Calculated properties

| Crystal | Space group | Case | Method | Remark | Result |
|---|---|---|---|---|---|
| Bi2O2(SeO4) | Ccce | electrons | HSE06+SOC | - | 600 K Seebeck coefficient when doped to 1e+18 carriers per cubic centimeter -525 μV/K; 600 K Seebeck coefficient when doped to 1e+19 carriers per cubic centimeter -328 μV/K; 600 K Seebeck coefficient when doped to 1e+20 carriers per cubic centimeter -149 μV/K; 600 K Seebeck coefficient when doped to 1e+21 carriers per cubic centimeter -35 μV/K |
| WCaBa2O6 | I4/m | electrons as charge carriers | r2SCAN+SOC | - | 600 K Seebeck coefficient when doped to 1e+18 carriers per cubic centimeter -692 μV/K; 600 K Seebeck coefficient when doped to 1e+19 carriers per cubic centimeter -494 μV/K; 600 K Seebeck coefficient when doped to 1e+20 carriers per cubic centimeter -300 μV/K; 600 K Seebeck coefficient when doped to 1e+21 carriers per cubic centimeter -129 μV/K |
| WZnMg2N4 | I-42m | electrons as charge carriers | HSE06+SOC | - | 600 K Seebeck coefficient when doped to 1e+18 carriers per cubic centimeter -555 μV/K; 600 K Seebeck coefficient when doped to 1e+19 carriers per cubic centimeter -358 μV/K; 600 K Seebeck coefficient when doped to 1e+20 carriers per cubic centimeter -170 μV/K; 600 K Seebeck coefficient when doped to 1e+21 carriers per cubic centimeter -46 μV/K |
| alpha-MoSi2 | - | hole-type charge carriers | HSE06+SOC | - | 600 K Seebeck coefficient when doped to 1e+18 carriers per cubic centimeter 4 μV/K; 600 K Seebeck coefficient when doped to 1e+19 carriers per cubic centimeter 4 μV/K; 600 K Seebeck coefficient when doped to 1e+20 carriers per cubic centimeter 4 μV/K; 600 K Seebeck coefficient when doped to 1e+21 carriers per cubic centimeter 7 μV/K |
| Ca2Ga2O5 | Ima2 | electrons | r2SCAN+SOC | - | 600 K Seebeck coefficient when doped to 1e+18 carriers per cubic centimeter -443 μV/K; 600 K Seebeck coefficient when doped to 1e+19 carriers per cubic centimeter -249 μV/K; 600 K Seebeck coefficient when doped to 1e+20 carriers per cubic centimeter -91 μV/K |
| GaZnAgTe3 | Cm | electrons as charge carriers | r2SCAN+SOC | The undoped crystal's own electrons and holes change the coefficient by 10 μV/K or more up to 10¹⁸ per cm³ at 600 K and up to 10¹⁹ at 900 K, and the second set's often at heavier doping and lower temperature too. Those values hang on the gap, and on giving electrons and holes the same relaxation time. r2SCAN usually makes a gap too narrow. HSE06 gives these bands a gap of 0.83 eV | 600 K Seebeck coefficient when doped to 1e+18 carriers per cubic centimeter -392 μV/K; 600 K Seebeck coefficient when doped to 1e+19 carriers per cubic centimeter -252 μV/K; 600 K Seebeck coefficient when doped to 1e+20 carriers per cubic centimeter -131 μV/K |
| AuCsS | Cmcm | hole-type charge carriers | HSE06+SOC | - | 600 K Seebeck coefficient when doped to 1e+18 carriers per cubic centimeter 636 μV/K; 600 K Seebeck coefficient when doped to 1e+19 carriers per cubic centimeter 439 μV/K; 600 K Seebeck coefficient when doped to 1e+20 carriers per cubic centimeter 249 μV/K; 600 K Seebeck coefficient when doped to 1e+21 carriers per cubic centimeter 104 μV/K |
| Ru5Ta3B2 | P4/mbm | electrons as charge carriers | HSE06+SOC | - | 600 K Seebeck coefficient when doped to 1e+18 carriers per cubic centimeter -9 μV/K; 600 K Seebeck coefficient when doped to 1e+19 carriers per cubic centimeter -9 μV/K; 600 K Seebeck coefficient when doped to 1e+20 carriers per cubic centimeter -9 μV/K; 600 K Seebeck coefficient when doped to 1e+21 carriers per cubic centimeter -3 μV/K |
| C7H9N2NaO6 | P-1 | electrons as charge carriers | HSE06+SOC | The electrons are so heavy that they may hop rather than move in bands, which the calculation assumes | 600 K Seebeck coefficient when doped to 1e+18 carriers per cubic centimeter -788 μV/K; 600 K Seebeck coefficient when doped to 1e+19 carriers per cubic centimeter -589 μV/K; 600 K Seebeck coefficient when doped to 1e+20 carriers per cubic centimeter -391 μV/K; 600 K Seebeck coefficient when doped to 1e+21 carriers per cubic centimeter -191 μV/K |
| LuTlTe2 | R-3m | hole-type charge carriers | r2SCAN+SOC | The undoped crystal's own electrons and holes change the coefficient by 10 μV/K or more up to 10¹⁸ per cm³ at 900 K, and the second set's often at heavier doping and lower temperature too. Those values hang on the gap, and on giving electrons and holes the same relaxation time. r2SCAN usually makes a gap too narrow. HSE06 gives these bands a gap of 0.79 eV | 600 K Seebeck coefficient when doped to 1e+18 carriers per cubic centimeter 372 μV/K; 600 K Seebeck coefficient when doped to 1e+19 carriers per cubic centimeter 192 μV/K; 600 K Seebeck coefficient when doped to 1e+20 carriers per cubic centimeter 66 μV/K |
| WYB4 | Pbam | electrons as charge carriers | HSE06+SOC | - | 600 K Seebeck coefficient when doped to 1e+18 carriers per cubic centimeter -140 μV/K; 600 K Seebeck coefficient when doped to 1e+19 carriers per cubic centimeter -420 μV/K; 600 K Seebeck coefficient when doped to 1e+20 carriers per cubic centimeter -270 μV/K; 600 K Seebeck coefficient when doped to 1e+21 carriers per cubic centimeter -98 μV/K |
| In2Ag2SiS6 | Cc | hole-type charge carriers | r2SCAN+SOC | - | 600 K Seebeck coefficient when doped to 1e+18 carriers per cubic centimeter 671 μV/K; 600 K Seebeck coefficient when doped to 1e+19 carriers per cubic centimeter 474 μV/K; 600 K Seebeck coefficient when doped to 1e+20 carriers per cubic centimeter 284 μV/K; 600 K Seebeck coefficient when doped to 1e+21 carriers per cubic centimeter 132 μV/K |
| CdMg4Se5 | P3m1 | hole-type charge carriers | r2SCAN+SOC | - | 600 K Seebeck coefficient when doped to 1e+18 carriers per cubic centimeter 502 μV/K; 600 K Seebeck coefficient when doped to 1e+19 carriers per cubic centimeter 309 μV/K; 600 K Seebeck coefficient when doped to 1e+20 carriers per cubic centimeter 156 μV/K; 600 K Seebeck coefficient when doped to 1e+21 carriers per cubic centimeter 53 μV/K |
| Cu2AgPS4 | Pmn21 | electrons as charge carriers | r2SCAN+SOC | - | 600 K Seebeck coefficient when doped to 1e+18 carriers per cubic centimeter -520 μV/K; 600 K Seebeck coefficient when doped to 1e+19 carriers per cubic centimeter -334 μV/K; 600 K Seebeck coefficient when doped to 1e+20 carriers per cubic centimeter -206 μV/K; 600 K Seebeck coefficient when doped to 1e+21 carriers per cubic centimeter -108 μV/K |
| BiScB2O6 | R-3 | hole-type charge carriers | r2SCAN+SOC | - | 600 K Seebeck coefficient when doped to 1e+18 carriers per cubic centimeter 801 μV/K; 600 K Seebeck coefficient when doped to 1e+19 carriers per cubic centimeter 603 μV/K; 600 K Seebeck coefficient when doped to 1e+20 carriers per cubic centimeter 404 μV/K; 600 K Seebeck coefficient when doped to 1e+21 carriers per cubic centimeter 208 μV/K |
| C12H24MgO2 | P-1 | electrons as charge carriers | HSE06+SOC | - | 600 K Seebeck coefficient when doped to 1e+18 carriers per cubic centimeter -726 μV/K; 600 K Seebeck coefficient when doped to 1e+19 carriers per cubic centimeter -528 μV/K; 600 K Seebeck coefficient when doped to 1e+20 carriers per cubic centimeter -330 μV/K; 600 K Seebeck coefficient when doped to 1e+21 carriers per cubic centimeter -133 μV/K |
| BiCaO3 | R3 | hole-type charge carriers | HSE06+SOC | The holes are so heavy that they may hop rather than move in bands, which the calculation assumes | 600 K Seebeck coefficient when doped to 1e+18 carriers per cubic centimeter 831 μV/K; 600 K Seebeck coefficient when doped to 1e+19 carriers per cubic centimeter 633 μV/K; 600 K Seebeck coefficient when doped to 1e+20 carriers per cubic centimeter 434 μV/K; 600 K Seebeck coefficient when doped to 1e+21 carriers per cubic centimeter 235 μV/K |
| NbAu3Te4 | P-43m | hole-type charge carriers | r2SCAN+SOC | The undoped crystal's own electrons and holes change the coefficient by 10 μV/K or more up to 10¹⁸ per cm³ at 900 K, and the second set's often at heavier doping and lower temperature too. Those values hang on the gap, and on giving electrons and holes the same relaxation time. r2SCAN usually makes a gap too narrow. HSE06 gives these bands a gap of 1.46 eV | 600 K Seebeck coefficient when doped to 1e+18 carriers per cubic centimeter 524 μV/K; 600 K Seebeck coefficient when doped to 1e+19 carriers per cubic centimeter 330 μV/K; 600 K Seebeck coefficient when doped to 1e+20 carriers per cubic centimeter 165 μV/K; 600 K Seebeck coefficient when doped to 1e+21 carriers per cubic centimeter 96 μV/K |
| AlGaLa2O6 | C2/m | hole-type charge carriers | r2SCAN+SOC | - | 600 K Seebeck coefficient when doped to 1e+18 carriers per cubic centimeter 830 μV/K; 600 K Seebeck coefficient when doped to 1e+19 carriers per cubic centimeter 632 μV/K; 600 K Seebeck coefficient when doped to 1e+20 carriers per cubic centimeter 434 μV/K; 600 K Seebeck coefficient when doped to 1e+21 carriers per cubic centimeter 241 μV/K |
| SnHgRb2Te4 | I-42m | hole-type charge carriers | r2SCAN+SOC | The undoped crystal's own electrons and holes change the coefficient by 10 μV/K or more up to 10¹⁸ per cm³ at 600 K and up to 10¹⁹ at 900 K, and the second set's often at heavier doping and lower temperature too. Those values, of which some even have their sign reversed, hang on the gap, and on giving electrons and holes the same relaxation time. r2SCAN usually makes a gap too narrow. HSE06 gives these bands a gap of 1.00 eV | 600 K Seebeck coefficient when doped to 1e+18 carriers per cubic centimeter 588 μV/K; 600 K Seebeck coefficient when doped to 1e+19 carriers per cubic centimeter 433 μV/K; 600 K Seebeck coefficient when doped to 1e+20 carriers per cubic centimeter 248 μV/K; 600 K Seebeck coefficient when doped to 1e+21 carriers per cubic centimeter 91 μV/K |
| Mg5BaSi3 | Cmcm | hole-type charge carriers | HSE06+SOC | - | 600 K Seebeck coefficient when doped to 1e+18 carriers per cubic centimeter 8 μV/K; 600 K Seebeck coefficient when doped to 1e+19 carriers per cubic centimeter 52 μV/K; 600 K Seebeck coefficient when doped to 1e+20 carriers per cubic centimeter 155 μV/K; 600 K Seebeck coefficient when doped to 1e+21 carriers per cubic centimeter 59 μV/K |
| MoHgO4 | C2/c | hole-type charge carriers | r2SCAN+SOC | - | 600 K Seebeck coefficient when doped to 1e+18 carriers per cubic centimeter 730 μV/K; 600 K Seebeck coefficient when doped to 1e+19 carriers per cubic centimeter 532 μV/K; 600 K Seebeck coefficient when doped to 1e+20 carriers per cubic centimeter 336 μV/K; 600 K Seebeck coefficient when doped to 1e+21 carriers per cubic centimeter 153 μV/K |
| RhTaGe | Pnma | electrons as charge carriers | r2SCAN+SOC | The undoped crystal's own electrons and holes change the coefficient by 10 μV/K or more up to 10²⁰ per cm³ at 300 K, up to 10²¹ at 600 K and up to 10²¹ at 900 K, and the second set's often at heavier doping and lower temperature too. Those values, of which some even have their sign reversed, hang on the overlap, and on giving electrons and holes the same relaxation time. HSE06 gives these bands no gap | 600 K Seebeck coefficient when doped to 1e+18 carriers per cubic centimeter 11 μV/K; 600 K Seebeck coefficient when doped to 1e+19 carriers per cubic centimeter 11 μV/K; 600 K Seebeck coefficient when doped to 1e+20 carriers per cubic centimeter 8 μV/K; 600 K Seebeck coefficient when doped to 1e+21 carriers per cubic centimeter -24 μV/K |
| Mg2BaGe2 | I4/mmm | electrons as charge carriers | r2SCAN+SOC | The undoped crystal's own electrons and holes change the coefficient by 10 μV/K or more up to 10²¹ per cm³ at 300 K, up to 10²¹ at 600 K and up to 10²¹ at 900 K, and the second set's often at heavier doping and lower temperature too. Those values hang on the overlap, and on giving electrons and holes the same relaxation time. r2SCAN can close a real gap. HSE06 gives these bands no gap | 600 K Seebeck coefficient when doped to 1e+18 carriers per cubic centimeter -13 μV/K; 600 K Seebeck coefficient when doped to 1e+19 carriers per cubic centimeter -14 μV/K; 600 K Seebeck coefficient when doped to 1e+20 carriers per cubic centimeter -19 μV/K; 600 K Seebeck coefficient when doped to 1e+21 carriers per cubic centimeter -59 μV/K |
| AlYSr2S5 | Cmc21 | hole-type charge carriers | r2SCAN+SOC | - | 600 K Seebeck coefficient when doped to 1e+18 carriers per cubic centimeter 635 μV/K; 600 K Seebeck coefficient when doped to 1e+19 carriers per cubic centimeter 437 μV/K; 600 K Seebeck coefficient when doped to 1e+20 carriers per cubic centimeter 248 μV/K; 600 K Seebeck coefficient when doped to 1e+21 carriers per cubic centimeter 109 μV/K |
| LiRbS | P4/nmm | electrons as charge carriers | r2SCAN+SOC | - | 600 K Seebeck coefficient when doped to 1e+18 carriers per cubic centimeter -452 μV/K; 600 K Seebeck coefficient when doped to 1e+19 carriers per cubic centimeter -259 μV/K; 600 K Seebeck coefficient when doped to 1e+20 carriers per cubic centimeter -98 μV/K |
| ErHCl | R-3m | electrons as charge carriers | DFT-HSE06 | - | 600 K Seebeck coefficient when doped to 1e+18 carriers per cubic centimeter -30 μV/K; 600 K Seebeck coefficient when doped to 1e+19 carriers per cubic centimeter -31 μV/K; 600 K Seebeck coefficient when doped to 1e+20 carriers per cubic centimeter -33 μV/K; 600 K Seebeck coefficient when doped to 1e+21 carriers per cubic centimeter -38 μV/K |
| Pb3Li14Rb2O14 | Immm | hole-type charge carriers | r2SCAN+SOC | - | 600 K Seebeck coefficient when doped to 1e+18 carriers per cubic centimeter 812 μV/K; 600 K Seebeck coefficient when doped to 1e+19 carriers per cubic centimeter 614 μV/K; 600 K Seebeck coefficient when doped to 1e+20 carriers per cubic centimeter 416 μV/K; 600 K Seebeck coefficient when doped to 1e+21 carriers per cubic centimeter 226 μV/K |
| AlSr2O3F | P4/nmm | hole-type charge carriers | HSE06+SOC | - | 600 K Seebeck coefficient when doped to 1e+18 carriers per cubic centimeter 652 μV/K; 600 K Seebeck coefficient when doped to 1e+19 carriers per cubic centimeter 453 μV/K; 600 K Seebeck coefficient when doped to 1e+20 carriers per cubic centimeter 255 μV/K; 600 K Seebeck coefficient when doped to 1e+21 carriers per cubic centimeter 73 μV/K |
| zinc-blende BP | F-43m | electrons as charge carriers | r2SCAN+SOC | - | 600 K Seebeck coefficient when doped to 1e+18 carriers per cubic centimeter -621 μV/K; 600 K Seebeck coefficient when doped to 1e+19 carriers per cubic centimeter -423 μV/K; 600 K Seebeck coefficient when doped to 1e+20 carriers per cubic centimeter -231 μV/K; 600 K Seebeck coefficient when doped to 1e+21 carriers per cubic centimeter -78 μV/K |
| Ca5Si2N6 | C2/c | hole-type charge carriers | HSE06+SOC | - | 600 K Seebeck coefficient when doped to 1e+18 carriers per cubic centimeter 647 μV/K; 600 K Seebeck coefficient when doped to 1e+19 carriers per cubic centimeter 449 μV/K; 600 K Seebeck coefficient when doped to 1e+20 carriers per cubic centimeter 255 μV/K; 600 K Seebeck coefficient when doped to 1e+21 carriers per cubic centimeter 92 μV/K |
| C6H4AgN5 | P-1 | electrons as charge carriers | r2SCAN+SOC | The electrons are so heavy that they may hop rather than move in bands, which the calculation assumes | 600 K Seebeck coefficient when doped to 1e+18 carriers per cubic centimeter -748 μV/K; 600 K Seebeck coefficient when doped to 1e+19 carriers per cubic centimeter -550 μV/K; 600 K Seebeck coefficient when doped to 1e+20 carriers per cubic centimeter -351 μV/K; 600 K Seebeck coefficient when doped to 1e+21 carriers per cubic centimeter -147 μV/K |